Simulation summary

- Ti<sub>4</sub>Co<sub>3</sub>IrGe<sub>4</sub> (space group Pm): MS0 (remark: doubtful: it includes the strain energy of another functional's geometry) mixing energy relative to TiIrGe and TiCoGe in the Pnma structure 4.017 meV per atom